We ran r²SCAN on Pd<sub>2</sub>OF<sub>2</sub> [I4<sub>1</sub>/amd] and found that its E above hull is 109 meV/atom, its cohesive energy (E<sub>coh</sub>) is 3.53 eV/atom and its density ρ is 4.72 g cm⁻³.
When TlCu<sub>2</sub>IBr<sub>2</sub> [P2<sub>1</sub>/m] is calculated with r2SCAN+rVV10, the mean atomic volume is 27 A^3/atom.
When Zr<sub>2</sub>FeCo [P4/mmm] is calculated with r²SCAN, the ratio of absorption cross-section to particle volume for a small sphere suspended in water at wavelengths of 400 to 700 nm is 12 μm²/μm³ and the ratio of absorption cross-section to particle volume for a small sphere suspended in water at wavelengths of 700 to 1350 nm is 6.1 μm²/μm³.
We ran r²SCAN on Sr<sub>6</sub>CdSn(BO<sub>3</sub>)<sub>6</sub> [R-3] and found that its heat of formation is -2.8 eV/atom.
When C<sub>8</sub>H<sub>8</sub>Cl<sub>2</sub>CoN<sub>2</sub>S<sub>2</sub> [C2/c] is calculated with r2SCAN+rVV10, the hydrostatic pressure coefficient of the energy gap is -73.3 meV/GPa, the theoretical slope of E<sub>g</sub> versus the natural logarithm of volume is 0.89 eV, the theoretical direct band gap deformation potential ∂E<sub>g</sub>,dir/∂ln V is 1.09 eV, the relative change in magnetic moment per unit volumetric strain, (dM/M)/(dV/V) is 0.00 and the bulk modulus of elasticity is 12.2 GPa.
When Sc3Te2Se [C2/m] is calculated with r²SCAN, the average Bader volume of Sc is 12.4 Å³, the average Bader volume of Te is 37.6 Å³ and the average Bader volume of Se is 30.2 Å³.
We ran r2SCAN+rVV10 on Y4GaGeTe2 [P2/m] and found that its stiffness coefficient c<sub>11</sub> is 95.1 GPa, its stiffness coefficient c<sub>12</sub> is 39.3 GPa, its stiffness coefficient c<sub>13</sub> is 50.1 GPa, its stiffness coefficient c<sub>22</sub> is 107 GPa, its stiffness coefficient c<sub>23</sub> is 45.4 GPa and its stiffness coefficient c<sub>33</sub> is 104 GPa.
We ran r²SCAN on Ag<sub>2</sub>GaAlS<sub>4</sub> [I-4] and found that its hydrostatic pressure coefficient of the energy gap is 47.3 meV/GPa, its theoretical slope of E<sub>g</sub> versus the natural logarithm of volume is -3.28 eV, its theoretical direct band gap deformation potential ∂E<sub>g</sub>,dir/∂ln V is -3.28 eV and its bulk modulus of elasticity is 69.3 GPa.
We ran HSE06 on AgCdCl<sub>6</sub> [P-1] and found that its theoretical E<sub>g</sub> (direct) is 1.57 eV.
When AuS<sub>3</sub>Br [P1] is calculated with r2SCAN+rVV10, the average net Bader charge per Au atom is 0.23 e, the average net Bader charge per S atom is 0.05 e and the average net Bader charge per Br atom is -0.40 e.
We ran r²SCAN on LaRh [P6<sub>3</sub>/mmc] and found that its imaginary part of the interband dielectric function at 3 eV is 19 and its imaginary part of the interband dielectric function at 5 eV is 8.0.
We ran r²SCAN on YPt<sub>2</sub>Ge [Cmcm] and found that its Y 4d orbital occupancy per atom is 2.1, its centre of gravity of the occupied Y 4d states with respect to the Fermi energy is -2.99 eV, its Pt 5d orbital occupancy per atom is 9.0, its centre of gravity of the occupied Pt 5d states with respect to the Fermi energy is -3.55 eV, its Ge 4s orbital occupancy per atom is 1.4 and its centre of gravity of the occupied Ge 4s states with respect to the Fermi energy is -9.54 eV.
We ran r2SCAN+rVV10 on EuAg<sub>2</sub>GeSe<sub>4</sub> [I222] and found that its m<sub>h</sub>* (∥ a) is 0.95 mₑ, its effective mass of holes in the b direction is 1.1 mₑ and its hole eff. mass (c direction) is 2.5 mₑ.
When Cs2PSe5 [P-1] is calculated with r2SCAN+rVV10, the E above hull is 1 meV/atom, the cohesive energy (E<sub>coh</sub>) is 3.11 eV/atom and the density ρ is 4.15 g cm⁻³.
We ran r²SCAN on La<sub>4</sub>Cu<sub>3</sub>In [Pmm2] and found that its heat of formation is -0.2 eV/atom.
We ran r²SCAN on Bi<sub>5</sub>Rh<sub>2</sub>O<sub>12</sub> [C2/m] and found that its CIELAB lightness L* is 50, its a* coordinate in CIELAB color space is -3, its color parameter b* is -8 and its C* value in CIELAB color space is 8.
When Ti<sub>11</sub>Ni<sub>4</sub>Ga<sub>9</sub> [Cmmm] is calculated with r²SCAN, the Ga 4p orbital occupancy per atom is 2.5 and the centre of gravity of the occupied Ga 4p states with respect to the Fermi energy is -3.30 eV.
We ran r²SCAN on He2CaZrF6 [Fm-3m] and found that its electron effective mass is 4.30 mₑ.
When CaPdZnAl [R3m] is calculated with r²SCAN, the principal component of the electric field gradient at the aluminum site is 4.37 ×10²¹ V/m², the quadrupole asymmetry parameter for aluminum is 0.00, the unsigned quadrupole coupling constant (QCC) of Al is 15.5 MHz and the highest nuclear quadrupole resonance frequency of aluminum is 4.64 MHz.
We ran r²SCAN on SrCoGe<sub>2</sub> [Cmcm] and found that its mean atomic volume is 20 A^3/atom.
We ran r²SCAN on Y6GeSe2S3 [C2/m] and found that its K<sub>0</sub> is 86 GPa.
We ran r²SCAN on NiPd3Zn4 [I4/mmm] and found that its plasma energy ħω_p is 6.63 eV, its rms electron group velocity at E<sub>F</sub> is 8.35 ×10⁵ m/s, its ρ<sub>0λ</sub> product is 9.87 ×10⁻¹⁶ Ω m², its ħω_p,min is 5.41 eV, its Drude plasma energy (maximum over directions) is 7.16 eV and its ρ × λ (best axis) is 8.11 ×10⁻¹⁶ Ω m².
When CsNpV2O8 [C2/m] is calculated with r²SCAN, the theoretical E<sub>g</sub> (direct) is 0.80 eV and the bandgap calculated with spin–orbit coupling (SOC) is 0.73 eV.
We ran r²SCAN on SrNi4Au8 [I4/mmm] and found that its Ni 3d orbital occupancy per atom is 8.9, its centre of gravity of the occupied Ni 3d states with respect to the Fermi energy is -1.58 eV, its Au 5d orbital occupancy per atom is 9.8 and its centre of gravity of the occupied Au 5d states with respect to the Fermi energy is -4.48 eV.